Computed values

formula, space group, case, theory, remark, lowest optical phonon frequency at Γ (imaginary shown as negative) [cm-1]
CaAg2GaS4, "I-42m, #121", -, MACE-MPA-0 (machine-learned potential), -, 27.32
Cu2MnSnSSe3, "Cm, #8", -, SevenNet-0 (machine-learned potential), -, 53.57
Ba2LaRuO6, "R-3, #148", "ε_biax = +1.5% in the (0001) plane, all other strains zero", HISS, not the ground state, 56.40
ZrRh2, "P6_3/mmc, #194", -, HSE06, -, 74.97